Simulation summary

| Formula | Symmetry | System | experimental value | Functional | Remark | Result |
|---|---|---|---|---|---|---|
| SrC2-II | - | (111) slab, C termination above Sr, from the bulk band edges | - | DFT-HSE06 | - | electron affinity χ 2.67 eV |
| orthorhombic MoO3 | - | Ta substituting for Mo (Ta_Mo), in equilibrium with the host's decomposition products | - | r²SCAN+rVV10 with HSE06 band edges | further charges may be stable | formation energy ΔE_f with the Fermi level at the center of the bandgap 2.01 eV |
| Ge4TeSe3 | Pmn21 | (110) surface, ending in GeSe over Ge, from the bulk band edges | - | r²SCAN+rVV10 | - | ionization potential 4.66 eV |
| skutterudite Co2Ge3S3 | R-3 | (01-12) surface, ending in half a plane of S over Ge and, on the other side, ending in half a plane of S over Ge2S2 | - | DFT-r2SCAN | - | mean E_surf 1.28 J/m2; mean tensile surface stress averaged over in-plane directions 0.0 N/m |
| trigonal PbGd2At2 | P-3m1 | - | - | r²SCAN+rVV10 | - | mean atomic volume 37.9 Å³/atom |
| β-Si3N4 | - | Si–Hf complex (Si_N–Hf_Si) | - | DFT-HSE06 | - | association energy for E_F at midgap (positive means attraction) -0.04 eV; association energy for neutral pair from neutral constituents (positive means attraction) 0.48 eV |
| monoclinic C12H16CaK2N12O16 | C2/m | Li substituting for Ca (Li_Ca), in equilibrium with the host's decomposition products | - | r²SCAN+rVV10 with HSE06 band edges | further charges may be stable | E_form at the VBM (q = 0) 1.62 eV; E_form at the VBM (q = -1) 3.87 eV |
| cubic AlIn7P8 | F-43m | Al vacancy (V_Al) | - | DFT-HSE06 | further charges may be stable | (1+/3-) level relative to the valence band maximum 1.16 eV; (1+/3-) level's depth below the conduction band minimum 0.54 eV |
| Rh6GaAl5 | Cmmm | (021) surface, ending in half a plane of Ga over Rh | - | DFT-r2SCAN | - | shift of the outer Ga atoms toward the vacuum, relative to the slab midplane -0.16 Å |
| tetragonal W4ZrO12 | I4/mmm | (100) slab, ZrO4 termination above 2 O | - | DFT-r2SCAN | - | work function Φ 4.89 eV |
| SrZnO2 | Pnma | (101) surface, ending in Zn over Sr and O | - | DFT-r2SCAN | - | shift of the outer Zn atoms toward the vacuum, relative to the slab midplane -0.23 Å |
| Ca9Sn3O2 | P-3m1 | (10-10) surface, ending in 2 Ca over CaSnO, 2 Ca and CaSnO, from the bulk band edges | - | DFT-HSE06 | - | ionization potential 3.48 eV |
| cubic Cr4CoNiS8 | F-43m | (310) slab, a half-occupied layer of S termination above Cr (out of NiCoCr2), a half-occupied layer of S, a half-occupied layer of Cr2S4, a half-occupied layer of S, NiCoCr (out of NiCoCr2), a half-occupied layer of S and Cr2S4 | - | DFT-r2SCAN | - | surface energy σ 0.98 J/m2 |
| tetragonal TiZn2O4 | - | Pr substituting for Zn (Pr_Zn), 4c lattice site at (0.25, 0.25, 0.62) in reduced coordinates | - | DFT-HSE06 | further charges may be stable; 4f levels left out | (1+/0) level relative to the valence band maximum 3.73 eV; (1+/0) level's depth below the conduction band minimum 0.43 eV |
| triclinic LaBN2 | P-1 | (001) slab, LaN termination above N | - | DFT-r2SCAN | - | calculated surface band gap 1.95 eV |
| cubic AlGa3Sb4 | P-43m | C substituting for Sb (C_Sb), under the most favorable growth conditions for the defect | - | r²SCAN+rVV10 with HSE06 band edges | - | formation energy ΔE_f with the Fermi level at the center of the bandgap 2.03 eV |
| triclinic InAuTe2 | P-1 | - | - | r²SCAN+rVV10 | - | energy cost of exfoliation per unit area (ΔE_exf) 21.0 meV Å⁻²; E_exfoliation 81 meV atom⁻¹; ionisation energy I of the free-standing layer 5.08 eV |
| Th3P4-type Hf3N4 | - | Si substituting for N (Si_N) | - | r²SCAN with HSE06 band edges | - | (3+/1+) level relative to the valence band maximum 1.00 eV; (3+/1+) level's depth below the conduction band minimum 0.94 eV; (1+/1-) level relative to the valence band maximum 1.37 eV; (1+/1-) level's depth below the conduction band minimum 0.58 eV |
| tetragonal Be2GeSiAs4 | I-4 | Si vacancy (V_Si), under the most favorable growth conditions for the defect | - | r²SCAN with HSE06 band edges | - | formation energy ΔE_f with the Fermi level at the center of the bandgap 1.96 eV |
| orthorhombic WInO4 | Cmmm | (111) slab, O termination above O and InW | - | r²SCAN+U | - | direction-averaged surface stress (tensile positive) 1.3 N/m |
| monoclinic C10H8Dy2N4O14S | C2/c | C vacancy (V_C), 8f site at (0.08, 0.48, 0.09), in equilibrium with the host's decomposition products | - | r²SCAN+rVV10 with HSE06 band edges | - | E_form at the VBM (q = +1) 1.17 eV; E_form at the VBM (q = 0) 1.66 eV; E_form at the VBM (q = -1) 4.95 eV; E_form at the VBM (q = -2) 9.71 eV |
| zinc-blende GaAs | F-43m | Be on Ga's site next to Si on Ga's site | - | DFT-HSE06 | shallow levels aren't counted | only thermodynamically stable charge state 0 e |
| cubic SnPtZr | F-43m | (100) slab, ZrSn termination above Pt, from the bulk band edges | - | DFT-HSE06 | - | ionization potential 4.55 eV |
| hexagonal SiC | P6_3mc | (10-10) slab, SiC (out of Si5C5) termination above Si4C4 (out of Si5C5) and Si6C6 | SiC (hexagonal, P63mc): mean surface energy = 3 J/m² | DFT-r2SCAN | - | surface energy σ 3.53 J/m2 |